First-principles data

DFT (LDA) predicts that KNbO3 [Amm2] (+0.8% biaxial strain in the (010) plane) has a calculated direct gap E_g,dir of 2.865 eV. HISS gives kesterite Cu2ZnSnS4 (+2.4% biaxial strain in the (001) plane) a calculated direct gap E_g,dir of 2.014 eV, an E_strain of 5.934 meV/atom and an average of the two in-plane principal stresses (tension taken as positive) of 1.944 GPa.